DFT results

Q: What does DFT (r2SCAN) give for CoGeTeO6 in No. 149?
A: The bulk modulus K is 157 GPa.

Q: What does DFT (r2SCAN) give for URu2Si2 in No. 139?
A: The mass density is 9.95 g/cm^3, the energy above the lowest-energy combination of other phases is -127 meV per atom, the cohesive energy per atom is 6.31 eV atom⁻¹ and the electronic density of states at the Fermi level N(EF) is 0.49 per eV per atom.
Measurements on it find a density of 10.1 g/cm³ (body-centred tetragonal).

Q: What does r2SCAN, against HSE06's band edges give for H_i in B7AsP6 in No. 5?
A: The donor level below the CBM is 0.99 eV, the depth of the deepest CTL from the closest band edge is 0.95 eV, the defect acceptor level above the valence band edge is 1.46 eV and the H⁺ interstitial formation energy at the valence band edge is 2.23 eV.

Q: What does r2SCAN+U give for Ni3CoO4 in No. 65?
A: The shear modulus μ is 100 GPa and the modulus of elasticity in tension is 259 GPa.